Compound & Case & Theory & Remark & Result \\
\hline
amorphous Si3N4 with 4.3 F and 4.3 NH per nm² & etch step (*N)2SiF2 + H(g) → (*N)SiHF2 + *N• (H• breaking the Si-N back bond, from the Si side; once the site has reacted with 1 HF), at a site with one Si that starts bonded to F at 1.58, F at 1.58, N at 1.72 and N at 1.74 Å, whose 1.74 Å bond breaks, 1.16 nm² cell & r2SCAN+rVV10 & its edge-sharing tetrahedra may be unusually reactive; one patch of a glass that a learned potential made; one site of one small amorphous model; the surface is metastable, as it has a lower form & d(Si–H) of the new bond in the product 1.46 Å \\
SiH$_{4}$* dissociation to SiH$_{3}$* + H* on the (100) face of Ni-terminated δ-Ni$_{2}$Si, axes chosen so that b < a < c, carrying 13.4 Si per nm² & slab cell with a surface area of 1.05 nm² & r2SCAN+rVV10//rev-vdW-DF2 & not checked against measurements; the surface itself rearranges & reaction energy with each species adsorbed separately -1.83 eV \\
isolated zinc adatom at an A step on Zn(0001) & - & DFT (PBEsol) & the same calculation in r2SCAN+rVV10 missed its lab check on metal adatoms & adatom adsorption energy at the lower step edge, referenced to the isolated atom (negative if bound) -1.330 eV \\
non-crystalline Ga-Zn oxide of metal composition Ga:Zn = 2:1 & O atom (bonded to 1 Ga and 2 Zn at 1.82 to 2.10 Å), quenched, defect-free, sample ID 5 & r2SCAN with semicore states & such values missed their lab check; a learned potential made the glass; the sign means little, as η is near 1 & ¹⁷O quadrupolar coupling constant C_Q -4.93 MHz \\
O_i near the SiO$_{2}$/Si$_{0.75}$Ge$_{0.25}$(001) interface, Si$_{0.75}$Ge$_{0.25}$ strained to Si & Si$_{0.75}$Ge$_{0.25}$, 0.8 Å from interface 2, bonding to Si: 2 at charge 0, 2 at charge -2 & hybrid DFT (HSE06) & one site in one model; one charge is only metastable; its rebonding leaves an atom further out short of a bond; this method missed its lab check; includes rebonding & ΔQ = (Σ m$_{i}$ ΔR_i²)^½ between charge states 0 and -1 13.4 amu^½ Å \\
the gas-phase ligand exchange GeH3Cl + AlH3 → GeH4 + AlH2Cl & - & transition-state theory with Eckart tunneling on CCSD(T)//ωB97X-D3(BJ) & not checked against measurements; overstated, as the saddle lies below the reactants; its basis overbinds saddles with such heavy atoms, so the barrier is probably too low & log10 of the high-pressure-limit rate constant (cm³ molecule⁻¹ s⁻¹) at 100 °C -13.3; log10 of the high-pressure-limit rate constant (cm³ molecule⁻¹ s⁻¹) at 200 °C -13.2; log10 of the high-pressure-limit rate constant (cm³ molecule⁻¹ s⁻¹) at 300 °C -13.1; log10 of the high-pressure-limit rate constant (cm³ molecule⁻¹ s⁻¹) at 400 °C -13.0 \\
amorphous SiO$_{2}$ with 4.1 OH/nm² & band of the bend of OH bonded to Si (mixed with the motion of the slab's own bonds; the 3rd highest in wavenumber of 3 such; one mode per cell) at the reacting site before the step O-H* + Si(nPr)(OMe)3 → O-Si(nPr)(OMe)2* + MeOH, 1.5 nm² per periodic cell & r2SCAN+rVV10 & not checked against measurements; one small patch, and a learned potential made the glass; less sure, as it couples to atoms that were held & infrared intensity per cell for polarization perpendicular to the surface 21 km/mol \\
single Ni adatom on monolayer h-BN under 3% of biaxial tension & - & r2SCAN+rVV10 & - & d$_{min}$(adatom–N) at the lowest-energy adsorption site 1.83 Å; adatom z coordinate at its ground-state site, with the clean surface's topmost atom at z = 0 1.75 Å; Bader charge at the most stable site 0.19 e; abs(m$_{s}$) of the adatom from Hirshfeld partitioning, lowest-energy adsorption site 0.00 μ_B \\
reactant complex for gas-phase oxidative addition of H$_{2}$O to Mo(C$_{6}$H$_{6}$)(CO)$_{2}$ to give MoH(C$_{6}$H$_{6}$)(OH)(CO)$_{2}$ & S = 0 & ωB97X-D3(BJ) & - & ΔS with respect to the free reactants at 298 K and 1 bar -127.7 J/(mol K); total Hirshfeld charge of the reactant 1 fragment -0.18 e \\
bare GaN (10$\bar{1}$0) substrate & C atom (bonded to 3 H and C; one of 2 alike) of intact adsorbed AlMe2(OiPr), surface coverage 1.01 nm⁻² & r2SCAN ΔSCF on r2SCAN+rVV10 geometries & its lab check passed, but had no case like this; at best metastable, as a reacted form is lower & E$_{B}$(C 1s) (adsorbate-free surface E$_{vac}$ = 0, calibrated to one experimental line) 289.50 eV \\
CH$_{2}$CHCH(CH$_{2}$)O* + O* → CH$_{2}$CCH(CH$_{2}$)O* + OH* on Ir(100) & - & rev-vdW-DF2 & this method missed its lab check & barrier height from the separately adsorbed reactants 1.15 eV \\
amorphous phase of In-Ga-Zn-O with 1:4:1 cation stoichiometry & Ga atom (bonded to 4 O at 1.80 to 1.94 Å), quenched, defect-free, sample ID 7 & LAK on r2SCAN geometries & such values missed their lab check; a learned potential made the glass & ⁷¹Ga quadrupolar coupling constant C_Q -24.2 MHz \\